Relaxed structures from a DFT study of the etch step (*O)2Si(OH)2 + H2O(g) → (*O)Si(OH)3 + *OH (H2O breaking the Si-O back bond; once the site has reacted with 1 H2O) on amorphous SiO2 with 1.4 free OH per nm²

They can include metastable forms, forms that only their symmetry keeps from distorting, and reference structures, such as a clean host or a free molecule. Many lattices were held, and may come from another functional. Learned potentials proposed many of the starting structures, and made any amorphous part.

A slab (12 H, 60 O and 29 Si atoms), relaxed in r2SCAN+rVV10 with the first 34 atoms held:
101
Lattice="12.0481 0 0 -0.1842 12.0409 0 0 0 25" pbc="T T F"
H 6.495 8.504 6
H 1.397 2.37 6.221
H 5.891 4.253 6.189
H 11.44 11.547 6.235
O 0.269 11.591 6.618
O 0.771 2.226 6.933
O 8.161 3.645 7.092
H 10.633 4.226 7.212
Si 6.606 3.958 7.436
Si 6.571 8.685 7.449
Si 0.771 0.764 7.654
O 7.192 10.182 7.744
H 2.94 4.14 7.884
Si 9.444 3.98 8.027
O 5.941 2.668 8.148
O 7.549 7.546 8.092
O 5.076 8.57 8.086
O 2.237 0.405 8.21
O 6.488 5.182 8.481
O 9.145 0.083 8.704
O 11.695 0.874 8.784
O 9.067 5.368 8.81
O 3.884 10.753 8.875
O 9.703 2.679 8.951
Si 7.654 6.183 8.968
Si 7.948 10.878 9.001
Si 3.326 0.06 9.347
Si 10.2 1.178 9.301
Si 4.285 9.267 9.312
O 8.806 9.659 9.647
O 2.968 8.441 9.835
O 6.863 11.426 10.101
O 5.329 9.28 10.562
O 2.308 11.819 10.685
Si 2.935 4.263 9.354
O 2.954 5.864 9.467
O 4.482 1.15 9.651
Si 5.34 2.519 9.656
O 4.317 3.713 9.997
O 1.719 3.577 10.219
O 7.383 6.432 10.539
Si 2.854 7.015 10.566
O 6.524 2.637 10.774
O 10.339 1.043 10.885
Si 9.214 9.523 11.232
O 1.423 6.797 11.303
O 4.158 7.007 11.545
O 10.661 10.1 11.647
O 9.063 3.174 11.703
O 9.07 8.003 11.714
Si 7.075 11.54 11.679
Si 1.318 3.256 11.777
O 11.754 3.061 11.906
Si 5.033 8.346 11.894
Si 10.373 2.223 11.999
Si 7.599 2.523 11.978
Si 7.771 7.069 11.978
O 7.924 0.919 12.11
O 8.124 10.388 12.052
Si 2.059 0.245 12.191
O 2.074 1.888 12.266
O 6.458 7.895 12.48
O 5.759 11.507 12.612
O 0.361 11.828 12.561
O 1.736 4.576 12.675
Si 1.245 6.142 12.779
O 4.127 9.208 12.906
Si 11.386 10.646 13.002
O 8.181 5.967 13.066
O 2.888 11.577 13.261
O 10.19 1.436 13.383
O 7.092 2.985 13.441
O 11.809 6.16 13.43
O 0.253 9.418 13.549
O 2.04 7.237 13.709
Si 3.59 10.284 13.976
O 10.236 11.154 14.095
Si 9.267 0.318 14.189
Si 6.059 11.694 14.23
O 7.684 11.379 14.345
Si 1.287 8.517 14.428
Si 8.631 5.81 14.62
H 7.918 9.525 14.559
O 6.044 1.13 14.832
O 9.171 4.263 14.773
Si 7.232 2.257 14.911
O 7.92 8.602 14.851
O 2.482 9.515 14.909
O 4.892 10.75 14.865
Si 11.448 6.506 15.001
O 9.872 6.766 15.05
H 7.016 8.4 15.109
O 8.638 1.463 15.225
H 10.003 4.136 15.245
O 0.316 7.767 15.511
O 7.362 6.044 15.605
H 6.773 5.281 15.674
O 11.724 5.199 15.942
O 6.844 3.264 16.119
H 0.547 5.067 16.323
H 7.607 3.598 16.602

A slab (12 H, 60 O and 29 Si atoms), relaxed in r2SCAN+rVV10 with the first 34 atoms held:
101
Lattice="12.0481 0 0 -0.1842 12.0409 0 0 0 25" pbc="T T F"
H 6.495 8.504 6
H 1.397 2.37 6.221
H 5.891 4.253 6.189
H 11.44 11.547 6.235
O 0.269 11.591 6.618
O 0.771 2.226 6.933
O 8.161 3.645 7.092
H 10.633 4.226 7.212
Si 6.606 3.958 7.436
Si 6.571 8.685 7.449
Si 0.771 0.764 7.654
O 7.192 10.182 7.744
H 2.94 4.14 7.884
Si 9.444 3.98 8.027
O 5.941 2.668 8.148
O 7.549 7.546 8.092
O 5.076 8.57 8.086
O 2.237 0.405 8.21
O 6.488 5.182 8.481
O 9.145 0.083 8.704
O 11.695 0.874 8.784
O 9.067 5.368 8.81
O 3.884 10.753 8.875
O 9.703 2.679 8.951
Si 7.654 6.183 8.968
Si 7.948 10.878 9.001
Si 3.326 0.06 9.347
Si 10.2 1.178 9.301
Si 4.285 9.267 9.312
O 8.806 9.659 9.647
O 2.968 8.441 9.835
O 6.863 11.426 10.101
O 5.329 9.28 10.562
O 2.308 11.819 10.685
Si 2.925 4.271 9.361
O 2.931 5.871 9.488
O 4.482 1.154 9.654
Si 5.341 2.526 9.664
O 4.312 3.719 9.992
O 1.715 3.597 10.244
O 7.33 6.434 10.529
Si 2.846 7.023 10.589
O 6.507 2.664 10.807
O 10.324 1.022 10.883
Si 9.243 9.504 11.228
O 1.428 6.817 11.353
O 4.171 7.014 11.546
O 9.063 3.163 11.713
O 9.038 7.975 11.686
O 10.703 10.029 11.669
Si 7.101 11.524 11.675
Si 1.297 3.269 11.798
O 11.737 3.037 11.903
Si 7.713 7.089 11.949
Si 5.003 8.376 11.894
Si 10.362 2.194 12.001
Si 7.594 2.522 12.005
O 8.189 10.41 12.041
O 7.892 0.919 12.107
Si 2.072 0.254 12.196
O 2.069 1.902 12.273
O 6.456 8.002 12.493
O 5.804 11.413 12.621
O 0.378 11.817 12.551
O 1.648 4.593 12.72
Si 1.222 6.18 12.841
O 4.066 9.228 12.874
Si 11.433 10.611 13.014
O 7.937 6.014 13.126
O 2.919 11.613 13.275
O 10.176 1.401 13.379
O 7.169 2.975 13.503
O 11.785 6.277 13.503
O 0.365 9.421 13.536
O 2.088 7.237 13.747
Si 3.62 10.312 13.98
O 10.307 11.136 14.119
Si 9.305 0.266 14.223
Si 6.131 11.605 14.231
O 7.746 11.31 14.365
Si 1.386 8.543 14.462
Si 7.314 6.099 14.644
O 9.998 7.922 14.56
O 5.781 5.609 14.695
H 6.887 8.304 14.705
O 6.064 1.042 14.806
Si 11.235 6.978 14.891
O 4.956 10.673 14.861
Si 7.223 2.175 14.955
H 5.614 4.702 14.977
H 9.11 7.952 14.97
O 2.552 9.551 14.954
O 8.661 1.425 15.242
O 7.416 7.654 15.18
O 0.41 7.845 15.563
O 8.216 5.223 15.664
H 9.174 5.392 15.799
O 10.775 5.811 15.947
O 6.77 3.136 16.152
H 11.419 5.161 16.239
H 7.358 3.91 16.283

A slab (12 H, 60 O and 29 Si atoms), relaxed in r2SCAN+rVV10 with the first 34 atoms held:
101
Lattice="12.0481 0 0 -0.1842 12.0409 0 0 0 25" pbc="T T F"
H 6.495 8.504 6
H 1.397 2.37 6.221
H 5.891 4.253 6.189
H 11.44 11.547 6.235
O 0.269 11.591 6.618
O 0.771 2.226 6.933
O 8.161 3.645 7.092
H 10.633 4.226 7.212
Si 6.606 3.958 7.436
Si 6.571 8.685 7.449
Si 0.771 0.764 7.654
O 7.192 10.182 7.744
H 2.94 4.14 7.884
Si 9.444 3.98 8.027
O 5.941 2.668 8.148
O 7.549 7.546 8.092
O 5.076 8.57 8.086
O 2.237 0.405 8.21
O 6.488 5.182 8.481
O 9.145 0.083 8.704
O 11.695 0.874 8.784
O 9.067 5.368 8.81
O 3.884 10.753 8.875
O 9.703 2.679 8.951
Si 7.654 6.183 8.968
Si 7.948 10.878 9.001
Si 3.326 0.06 9.347
Si 10.2 1.178 9.301
Si 4.285 9.267 9.312
O 8.806 9.659 9.647
O 2.968 8.441 9.835
O 6.863 11.426 10.101
O 5.329 9.28 10.562
O 2.308 11.819 10.685
Si 2.926 4.264 9.36
O 2.957 5.864 9.499
O 4.483 1.15 9.651
Si 5.339 2.521 9.658
O 4.308 3.711 10
O 1.707 3.586 10.226
O 7.345 6.459 10.522
Si 2.857 7.024 10.588
O 6.513 2.665 10.783
O 10.33 1.039 10.883
Si 9.231 9.538 11.227
O 1.436 6.818 11.339
O 4.178 7.015 11.568
O 10.677 10.108 11.639
O 9.055 3.165 11.716
O 9.076 8.012 11.705
Si 7.075 11.533 11.683
Si 1.303 3.256 11.786
O 11.743 3.044 11.917
Si 7.771 7.086 11.943
Si 5.047 8.376 11.912
Si 10.36 2.205 12.012
Si 7.589 2.52 11.988
O 8.146 10.4 12.045
O 7.895 0.922 12.099
Si 2.066 0.251 12.193
O 2.083 1.897 12.263
O 6.481 7.925 12.503
O 5.776 11.456 12.631
O 0.364 11.847 12.557
O 1.703 4.582 12.684
Si 1.219 6.148 12.807
O 4.108 9.207 12.91
O 8.18 5.945 12.986
Si 11.397 10.658 13
H 4.77 5.719 13.158
O 2.89 11.58 13.264
O 10.176 1.393 13.375
O 11.77 6.19 13.431
O 7.068 2.986 13.45
O 0.283 9.426 13.505
H 5.518 4.449 13.613
O 2.019 7.22 13.759
O 5.14 5.28 13.937
Si 3.59 10.29 13.992
O 10.268 11.138 14.116
Si 9.269 0.284 14.22
Si 6.095 11.645 14.253
Si 1.275 8.531 14.433
O 7.712 11.336 14.359
Si 8.636 5.754 14.53
O 9.288 4.267 14.645
O 6.068 1.085 14.84
Si 7.221 2.246 14.946
O 2.474 9.52 14.918
O 4.895 10.729 14.877
H 6.465 5.884 14.954
Si 11.366 6.572 14.985
O 9.773 6.843 14.977
O 8.641 1.456 15.221
H 9.98 4.12 15.301
O 7.313 5.896 15.459
O 0.241 7.828 15.495
O 11.615 5.293 15.965
O 6.818 3.24 16.124
H 7.039 4.188 16.071
H 0.389 5.235 16.458

A slab (12 H, 60 O and 29 Si atoms), relaxed in r2SCAN+rVV10 with the first 34 atoms held:
101
Lattice="12.0481 0 0 -0.1842 12.0409 0 0 0 25" pbc="T T F"
H 6.495 8.504 6
H 1.397 2.37 6.221
H 5.891 4.253 6.189
H 11.44 11.547 6.235
O 0.269 11.591 6.618
O 0.771 2.226 6.933
O 8.161 3.645 7.092
H 10.633 4.226 7.212
Si 6.606 3.958 7.436
Si 6.571 8.685 7.449
Si 0.771 0.764 7.654
O 7.192 10.182 7.744
H 2.94 4.14 7.884
Si 9.444 3.98 8.027
O 5.941 2.668 8.148
O 7.549 7.546 8.092
O 5.076 8.57 8.086
O 2.237 0.405 8.21
O 6.488 5.182 8.481
O 9.145 0.083 8.704
O 11.695 0.874 8.784
O 9.067 5.368 8.81
O 3.884 10.753 8.875
O 9.703 2.679 8.951
Si 7.654 6.183 8.968
Si 7.948 10.878 9.001
Si 3.326 0.06 9.347
Si 10.2 1.178 9.301
Si 4.285 9.267 9.312
O 8.806 9.659 9.647
O 2.968 8.441 9.835
O 6.863 11.426 10.101
O 5.329 9.28 10.562
O 2.308 11.819 10.685
Si 2.95 4.262 9.356
O 2.978 5.863 9.473
O 4.482 1.146 9.648
Si 5.347 2.508 9.656
O 4.33 3.707 10.001
O 1.729 3.584 10.22
O 7.363 6.445 10.531
Si 2.869 7.015 10.569
O 6.54 2.591 10.763
O 10.335 1.044 10.886
Si 9.214 9.526 11.229
O 1.437 6.793 11.304
O 4.171 7.014 11.551
O 10.661 10.102 11.634
O 9.059 3.163 11.703
O 9.069 8.004 11.718
Si 7.068 11.531 11.685
Si 1.319 3.259 11.775
O 11.754 3.068 11.891
Si 5.035 8.36 11.905
Si 10.377 2.224 12.004
Si 7.598 2.51 11.986
Si 7.757 7.081 11.959
O 8.119 10.379 12.053
Si 2.053 0.248 12.187
O 7.936 0.899 12.155
O 2.071 1.89 12.262
O 6.469 7.924 12.499
O 5.753 11.497 12.613
O 0.351 11.837 12.552
O 1.738 4.575 12.679
Si 1.25 6.139 12.778
O 4.11 9.212 12.904
O 8.16 5.971 13.041
Si 11.367 10.663 12.993
O 2.875 11.58 13.259
O 10.21 1.438 13.387
O 7.057 3.002 13.418
O 11.808 6.152 13.42
O 0.229 9.431 13.548
O 2.024 7.246 13.712
Si 3.578 10.291 13.977
O 10.198 11.155 14.07
Si 9.223 0.336 14.158
Si 6.046 11.689 14.238
Si 1.271 8.533 14.419
O 7.663 11.347 14.373
O 9.261 4.267 14.646
Si 8.667 5.771 14.561
O 6.017 1.125 14.821
Si 7.167 2.294 14.909
O 2.463 9.525 14.905
O 4.874 10.749 14.867
Si 11.438 6.521 14.977
O 9.854 6.835 14.968
H 7.766 9.536 14.965
O 8.585 1.49 15.166
H 9.873 4.054 15.36
O 7.822 8.661 15.381
O 0.29 7.786 15.501
H 8.769 8.496 15.468
O 7.439 5.93 15.612
H 7.143 6.852 15.719
H 6.905 4.241 16.029
O 11.679 5.24 15.952
O 6.784 3.279 16.101
H 0.427 5.208 16.486

A slab (12 H, 60 O and 29 Si atoms), relaxed in r2SCAN+rVV10 with the first 34 atoms held:
101
Lattice="12.0481 0 0 -0.1842 12.0409 0 0 0 25" pbc="T T F"
H 6.495 8.504 6
H 1.397 2.37 6.221
H 5.891 4.253 6.189
H 11.44 11.547 6.235
O 0.269 11.591 6.618
O 0.771 2.226 6.933
O 8.161 3.645 7.092
H 10.633 4.226 7.212
Si 6.606 3.958 7.436
Si 6.571 8.685 7.449
Si 0.771 0.764 7.654
O 7.192 10.182 7.744
H 2.94 4.14 7.884
Si 9.444 3.98 8.027
O 5.941 2.668 8.148
O 7.549 7.546 8.092
O 5.076 8.57 8.086
O 2.237 0.405 8.21
O 6.488 5.182 8.481
O 9.145 0.083 8.704
O 11.695 0.874 8.784
O 9.067 5.368 8.81
O 3.884 10.753 8.875
O 9.703 2.679 8.951
Si 7.654 6.183 8.968
Si 7.948 10.878 9.001
Si 3.326 0.06 9.347
Si 10.2 1.178 9.301
Si 4.285 9.267 9.312
O 8.806 9.659 9.647
O 2.968 8.441 9.835
O 6.863 11.426 10.101
O 5.329 9.28 10.562
O 2.308 11.819 10.685
Si 2.927 4.265 9.357
O 2.957 5.866 9.479
O 4.482 1.149 9.651
Si 5.337 2.521 9.656
O 4.306 3.709 9.998
O 1.707 3.594 10.228
O 7.359 6.45 10.531
Si 2.865 7.019 10.577
O 6.515 2.658 10.775
O 10.339 1.047 10.886
Si 9.227 9.53 11.229
O 1.442 6.803 11.327
O 4.177 7.012 11.552
O 10.675 10.101 11.646
O 9.057 3.172 11.699
O 9.067 8.007 11.716
Si 7.08 11.532 11.679
Si 1.31 3.26 11.787
O 11.749 3.055 11.926
Si 5.034 8.367 11.905
Si 10.362 2.219 12.01
Si 7.592 2.523 11.978
Si 7.754 7.089 11.958
O 8.148 10.4 12.047
O 7.9 0.922 12.094
Si 2.066 0.252 12.191
O 2.085 1.898 12.264
O 6.469 7.937 12.505
O 5.777 11.449 12.621
O 0.363 11.85 12.556
O 1.736 4.578 12.693
Si 1.247 6.147 12.8
O 4.096 9.209 12.899
Si 11.395 10.661 13.001
O 8.116 5.978 13.052
O 2.891 11.587 13.265
O 10.163 1.42 13.383
O 7.09 2.982 13.443
O 11.801 6.178 13.426
O 0.281 9.433 13.515
O 2.036 7.234 13.744
Si 3.592 10.292 13.983
O 10.266 11.159 14.114
Si 9.266 0.303 14.22
Si 6.091 11.64 14.238
H 4.481 4.633 14.326
Si 1.289 8.538 14.427
O 7.711 11.354 14.361
O 9.356 4.283 14.59
Si 8.68 5.763 14.554
O 6.047 1.086 14.806
Si 7.211 2.235 14.916
O 9.812 6.888 14.922
O 2.48 9.529 14.919
O 4.899 10.723 14.87
Si 11.394 6.581 14.969
H 5.464 5.549 15.074
O 8.627 1.472 15.238
O 4.8 4.853 15.208
H 10.024 4.112 15.266
O 0.27 7.828 15.497
O 7.453 5.896 15.609
H 5.935 3.693 15.893
O 11.635 5.304 15.959
O 6.809 3.268 16.09
H 7.338 5.06 16.097
H 0.303 5.354 16.596

A slab (12 H, 60 O and 29 Si atoms), relaxed in r2SCAN+rVV10 with the first 34 atoms held:
101
Lattice="12.0481 0 0 -0.1842 12.0409 0 0 0 25" pbc="T T F"
H 6.495 8.504 6
H 1.397 2.37 6.221
H 5.891 4.253 6.189
H 11.44 11.547 6.235
O 0.269 11.591 6.618
O 0.771 2.226 6.933
O 8.161 3.645 7.092
H 10.633 4.226 7.212
Si 6.606 3.958 7.436
Si 6.571 8.685 7.449
Si 0.771 0.764 7.654
O 7.192 10.182 7.744
H 2.94 4.14 7.884
Si 9.444 3.98 8.027
O 5.941 2.668 8.148
O 7.549 7.546 8.092
O 5.076 8.57 8.086
O 2.237 0.405 8.21
O 6.488 5.182 8.481
O 9.145 0.083 8.704
O 11.695 0.874 8.784
O 9.067 5.368 8.81
O 3.884 10.753 8.875
O 9.703 2.679 8.951
Si 7.654 6.183 8.968
Si 7.948 10.878 9.001
Si 3.326 0.06 9.347
Si 10.2 1.178 9.301
Si 4.285 9.267 9.312
O 8.806 9.659 9.647
O 2.968 8.441 9.835
O 6.863 11.426 10.101
O 5.329 9.28 10.562
O 2.308 11.819 10.685
Si 2.923 4.268 9.356
O 2.947 5.867 9.486
O 4.484 1.15 9.654
Si 5.335 2.526 9.657
O 4.304 3.712 9.994
O 1.704 3.588 10.223
O 7.363 6.449 10.528
Si 2.865 7.023 10.584
O 6.51 2.675 10.784
O 10.331 1.039 10.883
Si 9.235 9.53 11.225
O 1.443 6.815 11.34
O 4.177 7.019 11.554
O 10.687 10.096 11.633
O 9.06 3.171 11.709
O 9.071 8.009 11.721
Si 7.084 11.531 11.682
Si 1.309 3.258 11.782
O 11.748 3.047 11.917
Si 5.038 8.368 11.911
Si 10.364 2.212 12.003
Si 7.591 2.528 11.979
Si 7.756 7.087 11.955
O 8.173 10.416 12.045
O 7.886 0.929 12.089
Si 2.07 0.254 12.19
O 2.084 1.898 12.26
O 6.478 7.939 12.494
O 0.367 11.849 12.55
O 1.717 4.576 12.687
O 5.804 11.424 12.654
Si 1.245 6.144 12.806
O 4.108 9.214 12.91
O 8.135 5.965 13.034
Si 11.415 10.648 12.985
O 2.892 11.588 13.263
O 10.177 1.397 13.37
O 11.796 6.183 13.434
O 7.115 2.978 13.464
O 0.302 9.417 13.485
O 2.038 7.218 13.763
Si 3.597 10.298 13.99
O 10.299 11.134 14.119
Si 9.304 0.281 14.221
Si 6.123 11.595 14.274
Si 1.297 8.536 14.423
O 7.756 11.344 14.362
Si 8.671 5.779 14.549
O 9.341 4.298 14.608
O 6.11 1.052 14.862
Si 7.26 2.208 14.902
O 9.798 6.914 14.918
O 2.479 9.532 14.92
O 4.875 10.753 14.896
Si 11.383 6.6 14.968
O 8.68 1.455 15.248
H 9.975 4.127 15.315
H 8.082 9.056 15.335
O 0.259 7.849 15.493
O 7.468 5.981 15.618
O 7.178 8.915 15.633
H 7.114 7.961 15.785
H 7.028 5.15 15.864
O 11.609 5.334 15.978
O 6.874 3.297 16.053
H 0.281 5.387 16.609
H 6.673 2.934 16.92

A slab (12 H, 60 O and 29 Si atoms), relaxed in r2SCAN+rVV10 with the first 34 atoms held:
101
Lattice="12.0481 0 0 -0.1842 12.0409 0 0 0 25" pbc="T T F"
H 6.495 8.504 6
H 1.397 2.37 6.221
H 5.891 4.253 6.189
H 11.44 11.547 6.235
O 0.269 11.591 6.618
O 0.771 2.226 6.933
O 8.161 3.645 7.092
H 10.633 4.226 7.212
Si 6.606 3.958 7.436
Si 6.571 8.685 7.449
Si 0.771 0.764 7.654
O 7.192 10.182 7.744
H 2.94 4.14 7.884
Si 9.444 3.98 8.027
O 5.941 2.668 8.148
O 7.549 7.546 8.092
O 5.076 8.57 8.086
O 2.237 0.405 8.21
O 6.488 5.182 8.481
O 9.145 0.083 8.704
O 11.695 0.874 8.784
O 9.067 5.368 8.81
O 3.884 10.753 8.875
O 9.703 2.679 8.951
Si 7.654 6.183 8.968
Si 7.948 10.878 9.001
Si 3.326 0.06 9.347
Si 10.2 1.178 9.301
Si 4.285 9.267 9.312
O 8.806 9.659 9.647
O 2.968 8.441 9.835
O 6.863 11.426 10.101
O 5.329 9.28 10.562
O 2.308 11.819 10.685
Si 2.923 4.272 9.359
O 2.929 5.87 9.495
O 4.483 1.153 9.653
Si 5.334 2.526 9.657
O 4.31 3.719 9.992
O 1.709 3.584 10.226
O 7.33 6.474 10.507
Si 2.837 7.026 10.594
O 6.515 2.662 10.786
O 10.323 1.058 10.888
Si 9.23 9.521 11.233
O 1.409 6.815 11.345
O 4.159 7.019 11.555
O 9.054 3.205 11.743
O 9.048 7.995 11.72
O 10.681 10.069 11.668
Si 7.088 11.537 11.678
Si 1.307 3.276 11.788
O 11.739 3.073 11.91
Si 7.726 7.086 11.94
Si 5.024 8.363 11.906
Si 10.368 2.227 12.01
Si 7.584 2.522 11.993
O 8.155 10.404 12.047
O 7.918 0.929 12.089
Si 2.068 0.256 12.193
O 2.06 1.901 12.264
O 6.458 7.919 12.519
O 5.79 11.475 12.625
O 0.374 11.821 12.558
O 1.7 4.597 12.687
H 8.717 5.25 12.82
Si 1.232 6.172 12.839
O 4.108 9.235 12.888
O 8.03 5.906 13.007
Si 11.409 10.636 13.022
O 2.916 11.614 13.26
O 10.175 1.437 13.389
O 7.121 2.986 13.471
O 11.821 6.214 13.57
O 0.272 9.421 13.589
O 2.069 7.274 13.721
Si 3.61 10.313 13.978
O 10.27 11.166 14.11
Si 9.277 0.303 14.212
Si 6.102 11.64 14.244
O 7.723 11.368 14.362
Si 1.335 8.548 14.471
H 7.575 5.88 14.711
O 6.045 1.075 14.841
Si 7.175 2.234 14.942
O 2.512 9.569 14.922
O 4.923 10.718 14.868
O 9.813 4.079 15.127
O 8.638 1.491 15.225
Si 11.743 6.432 15.224
H 9.589 3.152 15.313
O 0.444 7.831 15.618
O 7.672 5.686 15.665
O 10.201 6.526 15.679
H 0.134 4.359 15.866
H 6.904 4.208 15.954
O 0.514 5.238 15.953
O 6.85 3.24 16.135
Si 9.214 5.296 16.053
O 9.274 4.984 17.636
H 8.55 4.493 18.032

A slab (12 H, 60 O and 29 Si atoms), relaxed in r2SCAN+rVV10 with the first 34 atoms held:
101
Lattice="12.0481 0 0 -0.1842 12.0409 0 0 0 25" pbc="T T F"
H 6.495 8.504 6
H 1.397 2.37 6.221
H 5.891 4.253 6.189
H 11.44 11.547 6.235
O 0.269 11.591 6.618
O 0.771 2.226 6.933
O 8.161 3.645 7.092
H 10.633 4.226 7.212
Si 6.606 3.958 7.436
Si 6.571 8.685 7.449
Si 0.771 0.764 7.654
O 7.192 10.182 7.744
H 2.94 4.14 7.884
Si 9.444 3.98 8.027
O 5.941 2.668 8.148
O 7.549 7.546 8.092
O 5.076 8.57 8.086
O 2.237 0.405 8.21
O 6.488 5.182 8.481
O 9.145 0.083 8.704
O 11.695 0.874 8.784
O 9.067 5.368 8.81
O 3.884 10.753 8.875
O 9.703 2.679 8.951
Si 7.654 6.183 8.968
Si 7.948 10.878 9.001
Si 3.326 0.06 9.347
Si 10.2 1.178 9.301
Si 4.285 9.267 9.312
O 8.806 9.659 9.647
O 2.968 8.441 9.835
O 6.863 11.426 10.101
O 5.329 9.28 10.562
O 2.308 11.819 10.685
Si 2.936 4.274 9.362
O 2.95 5.872 9.503
O 4.485 1.151 9.655
Si 5.343 2.522 9.661
O 4.321 3.717 9.995
O 1.722 3.594 10.233
O 7.309 6.485 10.495
Si 2.841 7.029 10.599
O 6.525 2.654 10.792
O 10.336 1.045 10.882
Si 9.21 9.513 11.238
O 1.411 6.813 11.344
O 4.15 7.035 11.575
O 9.079 3.2 11.725
O 9.041 7.982 11.716
O 10.656 10.072 11.677
Si 7.082 11.542 11.682
Si 1.314 3.278 11.792
O 11.747 3.072 11.897
Si 7.716 7.075 11.93
Si 5.028 8.372 11.917
Si 10.386 2.214 11.999
Si 7.61 2.514 11.989
O 7.948 0.922 12.075
O 8.118 10.377 12.055
Si 2.061 0.257 12.191
O 2.065 1.902 12.264
O 6.459 7.911 12.52
O 0.36 11.83 12.544
O 5.794 11.538 12.65
O 1.688 4.598 12.7
H 8.678 5.196 12.705
Si 1.217 6.17 12.835
O 8.008 5.85 12.949
O 4.142 9.257 12.914
Si 11.407 10.639 13.015
O 2.894 11.609 13.265
O 10.199 1.423 13.373
O 7.196 2.992 13.473
O 11.78 6.217 13.506
O 0.294 9.428 13.554
O 2.053 7.257 13.732
Si 3.613 10.331 13.995
O 10.275 11.154 14.126
Si 9.305 0.318 14.231
Si 6.107 11.707 14.273
O 7.731 11.366 14.383
Si 1.33 8.546 14.462
H 7.541 5.838 14.645
O 6.116 1.142 14.895
O 9.88 7.383 14.938
O 2.516 9.555 14.928
O 4.905 10.799 14.887
Si 7.282 2.287 14.972
Si 11.342 6.704 15.022
O 8.698 1.482 15.244
H 7.998 9.424 15.17
O 7.616 8.613 15.53
O 7.675 5.976 15.604
O 0.37 7.83 15.559
Si 8.545 7.335 15.87
O 11.346 5.383 15.953
O 6.986 3.345 16.12
H 7.259 4.281 16.053
H 10.925 5.453 16.816
O 9.098 7.263 17.402
H 8.471 7.349 18.122
